bare Ir(111), N atom (in C2H6N; bonded to 2 C, and to 2 Ir of the surface) of the adsorbed product of the step Hf(NMe2)4 → Hf(NMe2)3* + NMe2*, coverage 0.98 per nm² by PBEsol ΔSCF on r2SCAN+rVV10 geometries (remark: not checked against measurements; the product may have lower forms) -> binding-energy shift ΔEB of the N 1s level from that of N bound to 2 C and Hf in gaseous Hf[N(CH3)2]4 after addition of the adsorbate-free surface's work function φ 1.43 eV
α-cristobalite SiO2(101) with 4.9 single silanols per nm², N atom (in C6H19HfN4; bonded to 2 H and N, and to Si of the surface) of the adsorbed product of the step O-Hf(NEtMe)3* + N2H4 → O-Hf(NEtMe)2(NHNH2)* + HNEtMe (earlier: Hf(NEtMe)4 binds at O-H and loses NEtMe as HNEtMe), coverage 0.61 per nm² by PBEsol ΔSCF on r2SCAN+rVV10 geometries (remark: not checked against measurements; the product may have lower forms) -> N 1s binding energy minus that of N bonded to 2 H and N in gaseous N2H4 0.55 eV
β-trisilicon tetranitride (P63/m), phosphorus-for-silicon substitution adjacent to a phosphorus-for-silicon substitution (P_Si–P_Si), charge -2, atom: N with 1 P at 1.53 Å and 1 Si at 1.66 Å, 1.5 Å from the defect by PBEsol ΔSCF on r2SCAN geometries (remark: such values missed their lab check) -> ΔEB(N 1s) relative to the same site in the perfect lattice -2.02 eV, N 1s core-level shift with respect to the site-averaged pristine bulk value -2.30 eV
wurtzite aluminium nitride, iridium-for-aluminum substitution (Ir_Al), charge +2, atom: N with 1 Ir at 1.93 Å and 3 Al at 1.95 Å, 1.9 Å from the defect by PBEsol ΔSCF on r2SCAN geometries (remark: such values missed their lab check) -> N 1s core-level shift relative to the perfect crystal 2.06 eV
bare Mo(110) slab, N atom (bonded to H and 2 C, and to Mo of the surface) of intact adsorbed imidazole, adsorbate coverage of 0.89 per nm² by r2SCAN ΔSCF on r2SCAN+rVV10 geometries (remark: not checked against measurements) -> core-level N 1s binding-energy shift (relative to N bonded to H and 2 C in gaseous imidazole, after adding the adsorbate-free surface's work function) -2.37 eV, initial-state part of the N 1s shift (relative to N bonded to H and 2 C in gaseous imidazole, after adding the adsorbate-free surface's work function) 0.76 eV, final-state (screening) part of the N 1s shift (relative to N bonded to H and 2 C in gaseous imidazole, after adding the adsorbate-free surface's work function) -3.13 eV
Si3N4 on polar Al0.25Ga0.75N surfaces, N atom (bonded to 1 Al at 1.81 Å and 2 Ga at 1.85 Å; 3.7 Å from the defect's centre; 1.0 Å into the Al0.25Ga0.75N from the interface at the N face (000-1) of Al0.25Ga0.75N) at an N vacancy (charge -1; 2.3 Å into the amorphous Si3N4 from the interface at the N face (000-1) of Al0.25Ga0.75N) in a stack by HSE06 ΔSCF (remark: atoms' shifts narrowly missed their lab check; one small model of the interface; includes a wider rearrangement of the stack; a bond of the stack has broken) -> N 1s binding energy shift with respect to the same atom without the defect -2.78 eV
clean α-Al2O3(0001), N atom (in C2H6N; bonded to 2 C, and to Al of the surface) of reacted SiMe2(NMe2)2 (split into C4H12NSi (on Al and O) and C2H6N (on Al)), adsorbate coverage of 0.73 per nm² by PBEsol ΔSCF on r2SCAN+rVV10 geometries (remark: not checked against measurements; other products may be lower) -> change in N 1s binding energy from that of N bonded to one Si and 2 C in bis(dimethylamino)dimethylsilane vapour -1.61 eV
boron nitride (F-43m), boron monovacancy adjacent to hydrogen in an interstitial position (V_B–H_i), charge -2, atom: N with 1 H at 1.05 Å and 3 B at 1.54 Å, 1.1 Å from the defect by HSE06 ΔSCF on r2SCAN geometries (remark: such values missed their lab check) -> N 1s core-level shift relative to the perfect crystal -1.32 eV